Task: estimate the r2SCAN result for orthorhombic barium aluminum nitride Ba3Al2N4 (Pnna).
Answer: ΔE for the lowest-energy site swap of two unlike atoms 4.52 eV